Computed values

BaAs4O6Te (P6/mmm) by optB86b-vdW → formation energy per atom -1.50 eV/atom
SrIr2 (Fd-3m) by GGA-PBE → formation energy per atom -0.26 eV/atom
Ni2Ir3Pt2Be2 (I4/mmm) by GGA-PBE → formation energy per atom -0.25 eV/atom
Hf2Hg2O (P-3m1) by r2SCAN meta-GGA → formation energy per atom -0.98 eV/atom
K2NaMgH5 (P4/nmm) by r2SCAN meta-GGA → formation energy per atom -0.29 eV/atom
LiPaO3 (I41/amd) by r2SCAN+rVV10 → formation energy per atom -3.45 eV/atom
WFeP (Pnma) by r2SCAN meta-GGA → formation energy per atom -0.28 eV/atom
Hf3Mo (Fm-3m) by r2SCAN+rVV10 → formation energy per atom 0.14 eV/atom